CCSD(T)//ωB97X-D3(BJ) gives the gas-phase dissociation GaMe(NHtBu) → Ga(NHtBu) + CH3 (remark: not checked against measurements) a BDE at 0 K of 1.09 eV.
LAK on r²SCAN geometries predicts that a Ga atom (bonded to 4 O; 3.54 Å from the defect) at an O vacancy holding one H (charge +1; as H on metal; the missing O was bonded to 1 Ga and 3 Zn; nearest metals Ga at 1.7 Å, Zn at 2.0 Å, Zn at 2.1 Å, Zn at 2.6 Å and Zn at 3.4 Å) in amorphous In-Ga-Zn-O (In:Ga:Zn = 1:3:6) (remark: such values missed their lab check; a learned potential made the glass) has a ⁷¹Ga quadrupolar coupling constant C_Q of 14.2 MHz.
PBEsol ΔSCF on r²SCAN+rVV10 geometries gives a surface Hf atom (bonded to 6 O; 0.9 Å below the adsorbate-free surface's top heavy atom) beside reacted AlMe2(OiPr) (split into C4H10AlO (on Hf and O) and CH3 (on Hf)) on bare m-HfO2(001) surface (θ = 0.95 nm⁻²) (remark: its lab check passed, but had no case like this; the surface is metastable, as it has a lower form; other products may be lower; less sure for a transition metal in a compound) a ΔE_B(Hf 4f7/2) relative to the substrate line of 0.10 eV.
RPBE ΔSCF on r²SCAN+rVV10 geometries predicts that an O atom (bonded to 2 O) of intact adsorbed O3 on Cu(100) (clean surface) (θ = 0.99 nm⁻²) (remark: at best metastable, as a reacted form is lower) has an O 1s core-level binding energy (CLBE, Fermi-level reference, aligned to one measured peak) of 532.25 eV.
r2SCAN meta-GGA predicts that copper incorporated on the nitrogen sublattice in NTa (space group P-62m, no. 189) (remark: not checked against measurements; may not be converged with the cell's size) has a dissolution energy of Cu with bulk Cu and N2 as reference states of 7.47 eV.
HSE06-D3(BJ) on r²SCAN+rVV10 geometries gives the AbC CbA-stacked ZrSSe/HfSe2 heterobilayer with ZrSSe on top, ordered Se-Zr-S from the bottom (stacking notation starts at the bottom, capitals mark anions, common in-plane lattice imposed on the layers) (remark: not checked against measurements; sensitive to the layer spacing, which this method didn't relax) a relative energy ΔE (reference: AbC AcB stacking) of 114.40 meV per unit cell.
r2SCAN meta-GGA predicts that oxygen diffusion along the CSL heterointerface of Ir(111) and β-phase Si3N4(0001) (commensurate 25:3 interface supercell, rotated 30°, Si3N4 strained 3.2%/3.2%) (remark: this method missed its lab check; an idealized interface; metastable, as the host can rebuild around the defect; some host atoms leave their sites in the lowest form) has an interstitial O migration energy along [-101] of 2.59 eV and an interstitial O migration energy along [1-21] of 2.59 eV.
r2SCAN meta-GGA gives a trivalent silicon center (three Si-Si back bonds) plus added hydrogen near the (001) Si/HfSiO4 boundary (at a depth of 0.7 Å in Si, measured from interface 1 between its upper (001) face and HfSiO4) (remark: one site in one model; a lower structure may be missing; the same calculation in HSE06 missed its lab check) a passivation reaction energy ΔE_r (products minus reactants, H2 molecules as the atom reservoir, E_F at mid-gap of Si) of -1.09 eV.
r2SCAN meta-GGA predicts that an O vacancy near the interface of HfO2 on GaN(0001) (0.8 Å into the amorphous HfO2 from interface 1, the Ga face, (0001), of GaN against HfO2, total charge +2, reaction: H in the O vacancy + H on a nearby anion → the vacancy + H2) (remark: one path at one site in one model; may include a change elsewhere in the stack; not checked against measurements) has a barrier height for the reverse reaction of 0.28 eV.
r²SCAN+rVV10 gives the band of the scissor of CH2 bonded to two C (one mode per cell) at the reacting site before the step O-Ru(EtCp)* + N2H4 → O-Ru(NHNH2)* + EtCpH (earlier: Ru(EtCp)(dmpd) binds at O-H and loses dmpd as Hdmpd; dmpd = 2,4-dimethylpentadienyl) on α-cristobalite SiO2(101) surface with 4.9 single silanol groups per nm² (supercell cross-section 1.6 nm²) (remark: not checked against measurements) an out-of-plane IR intensity per cell of 2.0 km/mol.
optB88-vdW on rev-vdW-DF2 geometries gives an ordered monolayer of the phosphonic acid C11H23O3P (R-PO(OH)2 → RPO3H* + ½ H2, R = undec-10-enyl) on unmodified gold (111) (coverage 4.58 molecules nm⁻², 1 per surface cell) (remark: not checked against measurements; noisy by about 0.05 eV; without the herringbone reconstruction) a Φ_bare of 5.46 eV.
r2SCAN meta-GGA gives a Zn atom (bonded to 4 O; 3.57 Å from the defect) at an O vacancy holding one H (charge +1; as H on metal; the missing O was bonded to 2 In and 2 Zn; nearest metals Zn at 1.9 Å, In at 2.1 Å, In at 2.2 Å, Zn at 2.3 Å and Zn at 3.0 Å) in amorphous InZnO_x (In/Zn = 1/1) (remark: not checked against measurements; a learned potential made the glass; without the cell's charged background, about 0.2 eV higher per unit of positive charge; with the core hole its sign may differ) a Zn 1s BE shift (initial state only) vs. mean Zn BE of the defect-free film of 0.02 eV and an initial-state Zn 1s core-level binding energy shift relative to the same atom in the defect-free structure of 0.04 eV.
HSE06 (relaxed in HSE06) + transition-state theory with r²SCAN prefactors predicts that oxygen vacancy (V_O) in amorphous indium gallium oxide with In:Ga = 1:1 (sample #1, 180 atoms) (remark: a learned potential made the glass; not checked against measurements) has a log10 of the defect diffusion coefficient in cm²/s for charge state +2 at 100 °C of -21.0 and a log10 of the defect diffusion coefficient in cm²/s for charge state +2 at 200 °C of -16.9.
HSE06 on r²SCAN geometries predicts that an O atom (bonded to 1 Ga and 2 Zn; 3.81 Å from the defect) at interstitial H (charge -1; as H on metal; nearest metals Zn at 1.6 Å, Zn at 1.7 Å, Ga at 2.5 Å, Zn at 2.9 Å and Zn at 2.9 Å) in amorphous GaZnO_x (Ga/Zn = 1/2) (remark: such values missed their lab check; a learned potential made the glass; usually not the lowest form at this charge; includes a lasting rearrangement of the glass) has an oxygen-17 quadrupolar coupling C_Q of 5.01 MHz.
TASK gives As-for-Ga substitution near the interface of Al2O3 with As-terminated In0.5Ga0.5As(001) (in In0.5Ga0.5As, 5.4 Å off interface 2, lower face (001) of In0.5Ga0.5As terminated by As against Al2O3, bonded to 4 As) (remark: one site in one model; one charge is only metastable; the same calculation in HSE06 missed its lab check) a (+2/+1) charge transition level above the VBM of In0.5Ga0.5As of -0.10 eV and a (0/-1) charge transition level above the VBM of In0.5Ga0.5As of 0.98 eV.
HSE06 hybrid DFT gives N-on-O substitutional defect near the amorphous HfO2/amorphous In2O3 heterointerface (a-In2O3 side of interface 1, d = 5.5 Å) (remark: one site in one model; the glass itself may hold the carrier; includes a wider rearrangement of the stack; a lower state of another sort isn't counted; an unsure charge correction; this method missed its lab check) an E(+7/+5) − E_V, with E_V of amorphous In2O3 of 1.53 eV.
r²SCAN+rVV10 on rev-vdW-DF2 geometries predicts that an ordered monolayer of the carboxylic acid C7H5F9O2 (R-COOH → RCOO* + ½ H2, R = 1H,1H,2H,2H-perfluorohexyl) on bare RuAl(110) (remark: this kind of calculation missed its lab check; r2SCAN+rVV10's magnetism here may be an artefact) has an optimal packing density among 2.28, 2.66 and 3.19 (lowest energy per molecule) of 3.19 molecules/nm².
RPBE at r²SCAN's lattice predicts that the sodium-aluminum pair (Na(Zn)–Al(Zn)) in wurtzite OZn (charge state 0, C1 symmetry) has an average distance between the defect Al atom and 4 neighboring O atoms of 1.784 Å.
HSE06 hybrid DFT gives a regular O atom (as a self-trapping site) near the interface of amorphous HfO2 on amorphous SiO2 (0.6 Å into the amorphous HfO2 from interface 2, at a site bonded to 1 Hf + 1 Si) (remark: one site in one model; this method missed its lab check) an isotropic 17O hyperfine parameter at the most spin-polarized atom in charge state +1 of -43.3 MHz.
r²SCAN on r²SCAN+rVV10 geometries gives a C atom (in a molecule with no bond to the surface; bonded to 3 H and C; one of 2 alike) of intact adsorbed SiMe3(NEt2) on amorphous Al2O3 with a surface OH density of 7.2 nm⁻² (θ = 0.90 nm⁻²) (remark: one small patch, and a learned potential made the glass; the surface is metastable, as it has a lower form) a ground-state QTAIM charge of C of -0.01 e, a C Bader charge (core-hole state, incl. hole charge) of -1.11 e and a ΔN_Bader of the adsorbate (core-hole state minus ground state, overestimates charge transfer) of 0.07.
DD-PBE0 on HSE06 geometries gives Be on Ga's site next to a vacancy of O in beta-Ga2O3 (space group C2/m) (charge 0, spin 1/2, on the Ga site with 4 O at a mean 1.84 Å and the O site with 3 Ga at a mean 1.91 Å, about Cs symmetry, nucleus: Ga with 5 O at 1.93 to 2.07 Å, with the most spin, mean of 2 alike) (remark: this charge is never the stable one; the isotropic part lacks core polarization) an A_iso(⁶⁹Ga) of 1206 MHz and an axial hyperfine coupling constant b of ⁶⁹Ga (with A∥ = a + 2b) of 33.5 MHz.
RPBE at r²SCAN's lattice gives phosphorus incorporated on the silicon sublattice in O4SiZr (space group I41/amd, no. 141) (defect charge -1, Cs point symmetry) an average distance between the defect P atom and 3 neighboring O atoms of 1.593 Å.
r2SCAN meta-GGA gives Be on Ga's site next to a vacancy of N in wurtzite GaN (space group P63mc) (charge 0, C3v symmetry) an average distance between the defect Be atom and 3 neighboring N atoms of 1.708 Å and a net spin magnetic moment of 0 Bohr magnetons.
r²SCAN ΔSCF on r²SCAN+rVV10 geometries gives an F atom (bonded to S; F-S 1.57 Å; one of 2 alike) of intact adsorbed SF4 on Ir(111), with a quarter layer of O in fcc hollows (2×2) (coverage 0.98 per nm²) (remark: its lab check passed, but had no case like this; at best metastable, as a reacted form is lower) a F 1s core-level binding energy (CLBE, Fermi-level reference, aligned to one measured peak) of 686.24 eV.